Computed values

Compound  Space group  Case  Method  Remark  Result
cleavage of the Si–O bond by HF in water for the Si(OH)2F-OSiH3 cluster model of SiO2  -  4 further explicit waters, etchant at 1 mol/L, associative path  r2SCAN-D4/SMD//B3LYP-D4  this method missed its lab check  free energy of the pre-reaction complex with respect to the isolated reactants at 25 °C 13.3 kJ mol⁻¹; G_rel of the 1st TS (forming Si–F bond, 25 °C, zero at separated reactants) 31.8 kJ mol⁻¹; Gibbs free energy of the first intermediate (adduct) relative to the separated reactants at 25 °C 7.2 kJ mol⁻¹; G(TS2) − G(separated reactants) for H transfer at 25 °C 29.9 kJ mol⁻¹; Gibbs free energy of the second intermediate (adduct) relative to the separated reactants at 25 °C 32.4 kJ mol⁻¹; Gibbs free energy of the product complex relative to the separated reactants at 25 °C 7.9 kJ mol⁻¹
4H-silicon carbide  -  magnesium–vacancy complex (MgSi–VSi), on the quasi-cubic site of Si and the quasi-cubic site of Si, net spin 1 μB at charge +1 and 0 μB at charge 0  DD-r2SCAN  the spin is unsure; may be a broken-symmetry spin state; the same atoms are lower as another defect; such values missed their lab check  ΔE_rel at q = +1, initial geometry q = 0 0.35 eV; S (q = +1, from the q = 0 geometry) 5.8; effective phonon energy at charge +1, +1/0 configuration coordinate 52 meV; ΔE_rel at q = 0, initial geometry q = +1 0.44 eV; S (q = 0, from the q = +1 geometry) 6.7; effective phonon energy at charge 0, +1/0 configuration coordinate 59 meV
indium zinc oxide (amorphous, 1 In per 2 Zn)  -  O atom (bonded to 1 In and 3 Zn; 3.11 Å from the defect) at an O vacancy holding one H (charge +1; as H on metal; the missing O was bonded to 3 Zn; nearest metals Zn at 1.7 Å, Zn at 1.8 Å, Zn at 2.7 Å, Zn at 2.9 Å and Zn at 3.2 Å)  r2SCAN  not checked against measurements; a learned potential made the glass; without the cell's charged background, about 0.2 eV higher per unit of positive charge; with the core hole its sign may differ  initial-state oxygen 1s core-electron binding energy minus its mean value in the film without defects 0.07 eV; initial-state O 1s core-level binding energy shift relative to the same atom in the defect-free structure -0.12 eV
N on O's site near the interface of amorphous Al2O3 on amorphous InGa3Zn2O8  -  1.2 Å into the amorphous Al2O3 from interface 1, at a site bonded to 2 Al + 1 Ga  TASK  one site in one model; a metastable level in HSE06; the glass itself may hold the carrier; not converged with the cell's size; the same calculation in HSE06 missed its lab check  (+2/+1) charge transition level above the VBM of amorphous InGa3Zn2O8 0.55 eV
(101) surface of α-cristobalite SiO2 with 4.9 Q³ silanols/nm²  -  band of the bend of CH bonded to two C and Ir (the highest in wavenumber of 5 such; 3 modes per cell) at the reacting site after the step O-H* + Ir(MeCp)(chd) → O-Ir(chd)* + MeCpH (chd = 1,3-cyclohexadiene), 1.6 nm² cell  r2SCAN+rVV10  such values missed their lab check in r2SCAN+rVV10; the product may have lower forms  intensity-weighted centroid of the harmonic frequencies 1112 cm⁻¹; harmonic wavenumber with deuterium substituted for hydrogen 829 cm⁻¹
amorphous In-Ga oxide (In:Ga = 1:2)  -  Ga atom (bonded to 5 O; 3.59 Å from the defect) at an O vacancy holding one H (charge -1; as H on metal; the missing O was bonded to 1 In and 2 Ga; nearest metals Ga at 1.8 Å, In at 2.1 Å, Ga at 2.4 Å, In at 3.0 Å and Ga at 3.6 Å)  LAK on r2SCAN geometries  such values missed their lab check; a learned potential made the glass; it may ionize in a larger cell; metals trap two of the electrons, and in HSE06 such forms are almost never as stable as charge +1  ⁷¹Ga C_Q 11.1 MHz
N on O's site with added H near the interface of amorphous Al2O3 on β-Ga2O3(-201)  -  3.3 Å into the β-Ga2O3 from interface 1  HISS  one site in one model; the passivant doesn't stay bonded at the defect; includes a wider rearrangement of the stack; an unsure charge correction; the same calculation in HSE06 missed its lab check  (+6/+5) charge-state transition level above the valence-band edge of β-Ga2O3 0.50 eV; (+5/+3) charge-state transition level above the valence-band edge of β-Ga2O3 1.66 eV
Si (silicon)  -  bismuth–silicon complex (Bi_Si–Si_i), net spin 1 μB at charge +2 and 0 μB at charge +1, in a metastable form at charge +1  HISS  one charge is never the lowest (negative U); it has rearranged away from the named sites; the pair isn't bound at some charges; such values missed their lab check  vertical photoluminescence energy for electron capture at charge +2 0.57 eV; vertical defect-to-conduction-band transition energy, initial charge +1 1.10 eV; vertical emission energy for radiative hole capture at charge state +1 0.31 eV; vertical absorption energy for exciting a valence band electron to the defect at charge +2 0.85 eV
non-crystalline SiOₓ of composition x = 1.75 (Si40O70 cell)  -  reaction Si-O + H2 → Si-H + H-O of one molecule with one Si-O bond, at one 1.61 Å bond picked as typical, with the attacked Si bonded to 4 O, and the leaving O to 2 Si at an angle of 123° to the bond  rev-vdW-DF2 on r2SCAN+rVV10 geometries  barely checked against measurements; the glass is a bond-switching model; probably about 0.2 eV too low, to judge by coupled cluster on molecules; the highest of 2 saddles  energy of the transition state with respect to the separated reactants (free molecule and glass) 2.63 eV; reaction barrier measured from the molecule's most stable state beside the bond 2.73 eV
gallium zinc oxide (amorphous, 1 Ga per 5 Zn)  -  Zn atom (bonded to 4 O at 1.95 to 1.98 Å), defect-free, quenched sample 4  HSE06 on r2SCAN geometries  such values missed their lab check; a learned potential made the glass  C_Q(⁶⁷Zn) 14.6 MHz
monoclinic zirconia  -  fluorine–hafnium complex (FO–HfZr), charge 0, spin 1/2, on the O site with 3 Zr at a mean 2.09 Å, about C1 symmetry, nucleus: Zr with 6 O at 2.12 to 2.26 Å and 1 F at 2.23 Å, with the most spin  PBEsol on HSE06 geometries  hardly checked against measurements for such a metal; much of the isotropic part may be the PAW potential's error; the isotropic part is numerically unsure by about 3 MHz; the orbital term is left out, and may be large; the isotropic part lacks core polarization  a_iso(⁹¹Zr) 47.8 MHz
amorphous phase of In-Ga-Zn-O with 3:2:1 cation stoichiometry  -  O atom (bonded to 1 Ga and 2 Zn; 3.74 Å from the defect) at an O vacancy holding one H (charge +1; as H on metal; the missing O was bonded to 2 In and 1 Ga; nearest metals In at 1.9 Å, In at 2.1 Å, Ga at 2.7 Å, Ga at 3.1 Å and Ga at 3.4 Å)  r2SCAN  not checked against measurements; a learned potential made the glass; without the cell's charged background, about 0.2 eV higher per unit of positive charge; with the core hole its sign may differ  initial-state oxygen 1s core-electron binding energy minus its mean value in the film without defects -0.25 eV; initial-state O 1s core-level binding energy shift relative to the same atom in the defect-free structure -0.04 eV
a shorted capacitor of polar (Pca21) Hf0.5Zr0.5O2 (001) between W(110) electrodes  -  8 cation planes thick, ordered alloy, bcc W strained to fit the film, abrupt single-domain model, polarization counted from cubic fluorite, with 1/2 O added and 1/2 H added for each outermost cation at its top interface, at the bottom electrode  PBEsol on r2SCAN+rVV10 geometries  the same calculation in r2SCAN+rVV10 missed its lab check; includes any change in the interface's bonding  electron barrier with polarization pointing away from the electrode minus that with it pointing toward the electrode -0.45 eV
reaction NiCp2* → Ni(Cp)* + (Cp)* on Ni/Si-terminated NiSi(111) precovered with 2.6 H per nm²  -  1.54 nm² cell  rev-vdW-DF2  DFT didn't follow the whole path  dTS(Ni-C), breaking bond 2.09 Å; transition-state imaginary-mode wavenumber with immobile slab atoms, sign dropped 143 cm⁻¹; net Bader charge of the adsorbate at the transition state -0.76 e; zero-point energy contribution to the forward activation barrier -0.09 eV
wurtzite-type AlN with yttrium substituted on 8.33% of the cation sites  -  (0001) film at +1% biaxial strain, one quasi-random Al44Y4N48 cell, uniform polarization reversal through the layered hexagonal structure  r2SCAN  the same calculation in r2SCAN+rVV10 missed its lab check; real films switch at far lower fields  intrinsic coercive field from the maximum slope of the switching path, forward 31.4 MV/cm; intrinsic coercive field from the maximum slope of the switching path, backward 31.3 MV/cm
TaC (tantalum carbide)  Fm-3m, no. 225  in shear on (111) along [11-2], other stresses relaxed  r2SCAN  not checked against measurements; in r2SCAN an instability sets in before the peak  engineering shear strain γm corresponding to the stress maximum 49 %
gas-phase dissociative ionization e⁻ + BMe3(SMe2) → BMe3⁺ + Me2S + 2 e⁻  -  -  r2SCAN-D4//ωB97X-D3(BJ)  not checked against measurements  thermodynamic threshold (T = 0 K) 9.80 eV
otherwise Cl-covered Ge(001)-2×1  -  reaction C2H4(g) → C2H4* (addition to dangling bonds; one C atom bonds to each site) at the two atoms of one dimer (bare Ge and bare Ge), 2.56 nm² cell  r2SCAN+rVV10  not checked against measurements  energy of adsorption before reaction, with negative values for bound states -1.11 eV; reaction energy with the separated reactants as the zero of energy, to the product -1.75 eV
gas-phase reaction between HfF4 and SiF2 yielding the insertion product Hf(SiF3)F3  -  -  CCSD(T)//ωB97X-D3(BJ)  the same calculation in ωB97M-V missed its lab check on activation energies; a lower saddle may exist; part of the path wasn't followed, so the barrier may be higher; a far lower saddle may exist; its basis overbinds saddles with such heavy atoms, so the barrier is probably too low  ΔHTS (298 K, singlet, step 2 of 2, vs. separated reactants) -1.9 kJ mol⁻¹
monoclinic hafnium oxide  -  barium–tungsten complex (BaHf–WHf), charge +1, spin 1/2, about C1 symmetry, nucleus: O with 3 Hf at 2.05 to 2.12 Å, 2.65 Å from the atom with the most spin  DD-PBE0 on HSE06 geometries  a lower, rearranged state exists  isotropic ¹⁷O hyperfine constant A_iso -6.37 MHz; A_dip(¹⁷O) (A∥ = A_iso + 2A_dip) -4.31 MHz; CQ(¹⁷O) -0.69 MHz; local spin population from Voronoi analysis 0.024 electrons
CH3O on aluminum-terminated D0₂₃-structured ZrAl3(110)  -  -  rev-vdW-DF2  -  net atoms-in-molecules (AIM) charge of the adsorbate -0.96 e; adsorption-induced work function shift Δφ for a surface area of 1.47 nm² per adsorbate -0.31 eV; maximum harmonic vibrational wavenumber of the adsorbate 3021 cm⁻¹
an SnS-type monolayer of Si2STe (Si and S above, Si and Te below)  -  relaxed from a polar start  r2SCAN+rVV10  not checked against measurements; another form is lower than the polar one  VBM w.r.t. upper vacuum, at 0.78 ΓX from Γ -4.698 eV; conduction band minimum relative to the vacuum above (at 0.11 of the way from Y to S) -3.712 eV
gas-phase protolysis Ni(CH2CHCH2)Cp + HN(CH3)2 → Ni(N(CH3)2)Cp + CH3CHCH2  -  -  ωB97M-V//ωB97X-D3(BJ)  this method missed its lab check on activation energies  singlet TS enthalpy relative to isolated reactants (T = 298 K) 73.1 kJ mol⁻¹
Ir(111) slab with a p(2×2) array of O adatoms in threefold fcc positions (¼ monolayer)  -  F atom (bonded to Ta, and to Ir of the surface; one of 2 alike) of intact adsorbed TaF5, coverage 0.98 per nm²  r2SCAN ΔSCF on r2SCAN+rVV10 geometries  not checked against measurements; a bond of the surface opens  ΔEB(F 1s) + Φ(adsorbate-free surface), relative to the average over 5 F bonded to Ta in gaseous TaF5 -3.78 eV; initial-state part of the F 1s shift (relative to F bonded to Ta in gaseous TaF5, a mean over 5 such atoms, after adding the adsorbate-free surface's work function) -0.84 eV; final-state (screening) part of the F 1s shift (relative to F bonded to Ta in gaseous TaF5, a mean over 5 such atoms, after adding the adsorbate-free surface's work function) -2.94 eV
O vacancy with added H and OH near the interface of SiO2 on the polar faces of 4H-SiC  -  0.7 Å into the amorphous SiO2 from interface 2, the C face, (000-1), of 4H-SiC against SiO2  HISS  one site in one model; a lower structure may be missing; its depth differs with its charge; not checked against measurements  passivation reaction energy (negative if exothermic) exchanging atoms with H2 molecules and O2 molecules (Fermi level at mid-gap of 4H-SiC) -5.83 eV; passivation reaction energy (negative if exothermic) from H2O (Fermi level at mid-gap of 4H-SiC) -3.07 eV
gaseous HfCl3(NSi2H6)  -  name: trichloro(disilylamido)hafnium  binary-encounter-Bethe (BEB) theory on G0W0 levels//ωB97X-D3(BJ)  not checked against measurements  total electron impact ionisation cross-section at 12 eV 0.203 Å²; total electron impact ionisation cross-section at 15 eV 3.30 Å²; total electron impact ionisation cross-section at 20 eV 9.58 Å²; total electron impact ionisation cross-section at 30 eV 17.7 Å²; total electron impact ionisation cross-section at 50 eV 23.6 Å²; total electron impact ionisation cross-section at 70 eV 24.4 Å²
wurtzite AlN  P63mc  Li on Al's site, charge +1, spin 3/2, about C3v symmetry, nucleus: Al with 4 N at 1.87 to 1.91 Å, 3.14 Å from the atom with the most spin, mean of 3 alike  r2SCAN on HSE06 geometries  -  ²⁷Al nuclear quadrupole coupling constant (NQCC) -2.35 MHz; local spin population from Voronoi analysis 0.000 electrons
indium zinc oxide (amorphous, 2 In per 1 Zn)  -  O atom (neighbours In at 2.09 Å (which has 5 O), In at 2.10 Å (5 O), Zn at 2.11 Å (5 O), In at 2.20 Å (5 O)), defect-free, quenched sample 3, 1 eV broadening, energy scale calibrated to ZnO's measured peak  r2SCAN with a full core hole  not checked against measurements; a learned potential made the glass  absolute height of the 1st of 3 peaks in the oxygen K-edge absorption spectrum 0.91 Mb; O K-edge XANES peak height (absolute cross section, 2nd of 3 peaks) 1.11 Mb; peak absorption cross section σ_peak at the oxygen K edge (3rd peak out of 3) 0.42 Mb
InGaZnO4 (IGZO)  P2/m, no. 10  oxygen divacancy (VO–VO), Ga and Zn ordered in rows, charge +1, spin 1/2, on the O site with 3 In and 1 Zn at a mean 2.12 Å and the O site with 3 In and 1 Zn at a mean 2.12 Å, about C2h symmetry, nucleus: In with 5 O at 2.12 to 2.20 Å, with the most spin, mean of 2 alike  DD-PBE0 on HSE06 geometries  this charge is never the stable one; the isotropic part lacks core polarization  A_iso(¹¹⁵In) 1126 MHz; ¹¹⁵In anisotropic HF coupling A_aniso (A∥ = A_iso + 2A_aniso) 32.3 MHz
adsorbed pyridine on a clean InAs(110) surface  -  coverage 0.64 per nm², intact  r2SCAN+rVV10  -  net QTAIM charge of the adsorbate 0.06 e; adsorption-induced vacuum level shift -0.82 eV
HfZrO4 (HZO)  Pc, no. 7  yttrium–hydrogen complex (Y_Zr–H_i), polar orthorhombic phase, Hf and Zr in alternate (001) planes, charge +1, spin 1/2, about C1 symmetry, nucleus: O with 2 Hf at 2.08 to 2.13 Å, 1 Zr at 2.21 Å and 1 Y at 3.02 Å, 2.72 Å from the atom with the most spin  PBEsol on HSE06 geometries  a lower, rearranged state exists  isotropic ¹⁷O hyperfine constant A_iso -5.82 MHz; A_dip(¹⁷O) (A∥ = A_iso + 2A_dip) -12.2 MHz; CQ(¹⁷O) 0.78 MHz; local spin population from Voronoi analysis 0.078 electrons
MnCl2(10-14)  -  reaction MnI* + Cl* → Mn vacancy + MnClI(g) at a top Mn atom (originally bonded to 5 Cl), 1.58 nm² cell  ωB97M-V//r2SCAN+rVV10  not checked against measurements  desorption energy of the etching product 3.05 eV